Simulation summary

Within rev-vdW-DF2, an ordered monolayer of the carboxylic acid C5H10O2 (R-COOH → RCOO* + ½ H2, R = butyl) on bare RuAl(110) (5.32 molecules per nm², 2 per cell) (remark: this kind of calculation missed its lab check; r2SCAN+rVV10's magnetism here may be an artefact) is found to have an adlayer thickness from the outermost atom of the uncoated surface to that of the adsorbates, disregarding hydrogen of 7.0 Å. A fluorine–lanthanum defect pair (F_O–La_Hf) in HfZrO4 (HZO) (#7) (polar orthorhombic phase, Hf and Zr in alternate (001) planes, charge -1, spin 1/2, on the O site with 1 Hf and 2 Zr at a mean 2.11 Å, about C1 symmetry, nucleus: Zr with 7 O at 2.07 to 2.21 Å, 3.31 Å from the atom with the most spin) was studied in r2SCAN on HSE06 geometries (remark: not checked against measurements), where its quadrupole interaction constant eQV_zz/h for zirconium-91 equals 12.5 MHz. A surface Ti atom (bonded to 5 O, and to N of the adsorbate; 0.4 Å below the adsorbate-free surface's top heavy atom) beside the adsorbed product of the step SiH3* → SiH2* + H* (earlier: SiH3(NiPr2) dissociates at its bond to NiPr2) on bare anatase TiO2(101) (coverage 0.86 per nm²) was studied in PBEsol ΔSCF on r2SCAN+rVV10 geometries (remark: its lab check passed, but had no case like this; its calibration, in a metal, may not carry over; the product may have lower forms; less sure for a transition metal in a compound), where its Ti 2p3/2 binding energy (referenced to the vacuum level of the adsorbate-free surface, calibrated to one measured line) equals 462.40 eV. Within ωB97X-V, the gas-phase oxidative addition Ru(cymene) + CH4 → RuH(cymene)(CH3) (cymene: p-cymene) is found to have a Hirshfeld charge q_Ru in reactant 1 of 0.19 e. Within r2SCAN-D4/SMD//B3LYP-D4, the aqueous reaction SiF(SiH3)3 + S(O)2(OH)(OOH) → SiF(SiH3)2(OSiH3) + H2SO4 (undissociated molecules at 1 mol/L in pure water, no explicit solvent) (remark: checked against only a few measurements) is found to have a ΔG of reaction (25 °C) of -519.3 kJ mol⁻¹. An ordered monolayer of the carboxylic acid C13H26O2 (R-COOH → RCOO* + H*, R = dodecyl, H* on a surface anion) on Al2O3(1-102) (α phase, clean surface) was studied in BEEF-vdW on rev-vdW-DF2 geometries (remark: not checked against measurements; a small difference, which magnifies errors), where its differential reaction energy per molecule from 2.74 to 4.11 molecules/nm² (negative = favorable) equals -3.3 eV. Within DFT (r2SCAN), an O atom (bonded to 2 In, 1 Ga and 1 Zn at 1.87 to 2.34 Å) in amorphous multicomponent oxide with In, Ga and Zn cations in a mole ratio of 1:4:1 (defect-free, quenched sample 6) (remark: such values missed their lab check; a learned potential made the glass; the sign means little, as η is near 1) is found to have a ¹⁷O C_Q of 2.62 MHz and an electric field gradient asymmetry parameter of 0.90. An O atom (bonded to 2 In and 2 Ga at 1.94 to 2.24 Å) in amorphous indium-gallium oxide (1:1 In:Ga) (defect-free, quenched sample 5) was studied in DFT (r2SCAN) (remark: such values missed their lab check; a learned potential made the glass), where its ¹⁷O C_Q equals 3.40 MHz and its electric field gradient asymmetry parameter equals 0.51. Within HSE06 on r2SCAN geometries, a Ga atom (bonded to 4 O at 1.82 to 1.90 Å) (the higher in coupling of 2 such) in amorphous gallium-zinc oxide (5:1 Ga:Zn) (defect-free, quenched sample 5) (remark: such values missed their lab check; a learned potential made the glass) is found to have a ⁷¹Ga quadrupole coupling C_Q (eQV_zz/h) of 18.7 MHz. Within DFT (r2SCAN), Zr (zirconium) (#194) (in tension along [2-1-10], other stresses relaxed) is found to have a frequency of the softest non-translational phonon mode in a small supercell under 4.4% tensile strain (negative values denote imaginary modes) of 0.65 THz. the metathesis reaction WHCl4 + SiH4 → WH2Cl3 + SiH3Cl in the gas phase was studied in transition-state theory with Eckart tunneling on ωB97M-V//ωB97X-D3(BJ) (ωB97X-V for some structures) (remark: not checked against measurements; strong spin-orbit coupling is left out), where its log10(k_∞/cm³ molecule⁻¹ s⁻¹) at 100 °C equals -19.9, its log10(k_∞/cm³ molecule⁻¹ s⁻¹) at 200 °C equals -18.6, its log10(k_∞/cm³ molecule⁻¹ s⁻¹) at 300 °C equals -17.7 and its log10(k_∞/cm³ molecule⁻¹ s⁻¹) at 400 °C equals -17.0. Ti diffusion along the Si-terminated 3C-SiC(111)/Rh(111) coincidence interface (matched at 4:3 surface cells, rotated by 30°, SiC strained by 0.7% and 0.7%) was studied in DFT (r2SCAN) (remark: this method missed its lab check; an idealized interface), where its E_m of the Ti–vacancy complex on Rh sites, ∥ [-101] equals 1.95 eV and its E_m of the Ti–vacancy complex on Rh sites, ∥ [1-21] equals 1.95 eV.